Computed values

HSE06 predicts that a neutral silicon vacancy (4-fold site) in zirconium nickel silicide Zr3Ni2Si4 in No. 12 (27-atom cell) has a D(E) averaged from about 0.4 eV below to about 0.4 eV above EF of 0.337 states/eV per atom.